Task: estimate the TPSS result for RuMo$_2$Ti$_2$ (I4/mmm).
Answer: energy of formation -0.42 eV/atom

Task: estimate the r2SCAN meta-GGA result for Pt$_6$MnMg$_5$ (Immm) (remark: not the ground state).
Answer: density of states within about 0.4 eV of the Fermi level 0.229 states/eV per atom, spin polarisation near the Fermi level -7.43 %, shear modulus (Hill average) 65.74 GPa, Young's modulus (Hill average) 171.0 GPa, largest spin moment on one atom 4.207 μB and Poisson's ratio (Hill average) 0.300

Task: estimate the SevenNet-l3i5 (machine-learned potential) result for IrMnCaGe$_2$ (I$\bar{4}$m2) (remark: without LO-TO splitting).
Answer: top optical phonon 237 cm-1

Task: estimate the RS-DDH result for CdPb$_2$Br$_6$ (P$\bar{3}$1m).
Answer: calculated band gap 4.14 eV

Q: What does rev-vdW-DF2 give for dimorphite (As$_4$S$_3$) (P = 1 GPa)?
A: The mean electron mass is 0.74 m_e.

Q: What does DFT-LDA give for Mg4ZnHgAs4 (P3m1) (-4.5% uniaxial strain along [0001], other dimensions held)?
A: The onset of strong absorption (10 per μm) is 1.387 eV, the reflectance at 589 nm is 43.97 %, the refractive index at 589 nm is 4.569, the extinction coefficient at 589 nm is 1.265, the refractive index at 193 nm is 0.951 and the extinction coefficient at 193 nm is 2.515.

Task: estimate the MACE-MPA-0 (machine-learned potential) result for Sn$_4$AgAuPd$_4$ (Pm).
Answer: shear modulus (Hill average) 22.52 GPa, Young's modulus (Hill average) 62.35 GPa, Poisson's ratio (Hill average) 0.384, longitudinal speed of sound in a polycrystal 3.467 km/s, transverse speed of sound in a polycrystal 1.503 km/s and elastic Debye temperature 186.0 K

Q: What does HSE06 hybrid DFT give for Ru$_2$ZrN (P4/nmm) (cell parameters taken from ZrNb$_2$N)?
A: The density of states within about 0.2 eV of the Fermi level is 0.415 states/eV per atom, the spin polarisation near the Fermi level is 1.39 % and the largest spin moment on one atom is 1.006 μB.

Q: What does TASK give for Pt$_5$Pd$_3$Fe (Imm2) (spin-unpolarized)?
A: The density of states within about 0.4 eV of the Fermi level is 1.685 states/eV per atom.

Q: What does SevenNet-l3i5 (machine-learned potential) give for vacancy-ordered double perovskite Rb$_2$SeBr$_6$ (Fm$\bar{3}$m) (-1.2% [111] uniaxial strain)?
A: The energy relative to the unstrained cell is 0.225 meV/atom and the uniaxial stress, positive in tension is -0.169 GPa.

Task: estimate the HSE06+D3 result for 1T-HfSe$_2$ (P$\bar{3}$m1).
Answer: lattice constant a 3.736 Å, lattice constant c 6.332 Å, density 7.300 g/cm³, mean distance to the nearest neighbour 2.660 Å, shortest distance from Se to its first shell of neighbours 2.660 Å and longest distance from Se to its first shell of neighbours 2.660 Å
As measured, it has a = 3.74, c = 6.14 Å (1T) and a density of 7.46 g/cm³.

Task: estimate the DFT (PBEsol) result for RbTe (P$\bar{6}$2m).
Answer: hole mass (harmonic mean over directions) 1.185 m_e

Task: estimate the MN15-L result for InHf$_3$N (Pm$\bar{3}$m).
Answer: reflectance at 589 nm 41.72 %, refractive index at 589 nm 3.825, extinction coefficient at 589 nm 1.724, refractive index at 193 nm 1.698 and extinction coefficient at 193 nm 1.885

Task: estimate the r2SCAN meta-GGA result for SnCu$_4$GeTe$_6$ (Cm) (+0.5% [010] uniaxial strain).
Answer: lattice constant a 7.384 Å, lattice constant b 12.89 Å, lattice constant c 7.383 Å, density 6.026 g/cm³, mean distance to the nearest neighbour 2.586 Å and shortest distance from Sn to its first shell of neighbours 2.769 Å

Q: What does mBJ give for Ta$_2$O$_5$ (Pbam) (-2% [100] uniaxial strain)?
A: The calculated band gap is 4.33 eV.
Measurements on unstrained Ta2O5 (phase not stated) find a band gap of 4.0 eV.

Q: What does r2SCAN+rVV10 give for C$_6$H$_{10}$S$_2$ (P2$_1$/c) (-1.5% (001) biaxial strain) (remark: doubtful)?
A: The mean electron mass is 0.76 m_e.

Q: What does DFT (PBEsol) give for Hg$_5$Pb$_3$S$_7$Se (P3m1)?
A: The volume is 28.9 Å³/atom.

Task: estimate the M06 result for wurtzite MgTe.
Answer: calculated band gap 4.11 eV
Experimentally, it has a band gap of 3.49 eV (β, wurtzite, direct).

Q: What does LDA (VWN) give for wurtzite MgSe (-2.25% [11$\bar{2}$0] uniaxial strain)?
A: The calculated band gap is 2.40 eV.
Experimentally, unstrained MgSe (zinc blende, F-43m) has a band gap of 4.05 eV (300 K).

Task: estimate the B1WC result for MoLa$_6$O$_{12}$ (R$\bar{3}$).
Answer: calculated smallest direct gap 3.921 eV

Q: What does r2SCAN+SOC give for CoV (Pm$\bar{3}$m) (+3% [111] uniaxial strain)?
A: The net moment is 0.98 μB/atom.

Task: estimate the MS-PBEl result for IrLu$_5$LaS$_2$ (Amm2) (remark: doubtful: it includes the strain energy of another functional's geometry).
Answer: energy of formation -0.81 eV/atom

Q: What does DFT (PBEsol) give for TiLi$_2$MgS$_4$ (I$\bar{4}$2m)?
A: The elastic constant C13 is 33.79 GPa, the elastic constant C33 is 47.05 GPa, the elastic constant C44 is 14.67 GPa, the Poisson's ratio (Hill average) is 0.358, the longitudinal speed of sound in a polycrystal is 5.243 km/s and the transverse speed of sound in a polycrystal is 2.464 km/s.

Q: What does PBEsol+DMFT give for Pd$_5$Pt$_2$Co (I4/mmm)?
A: The calculated band gap is 0.00 eV.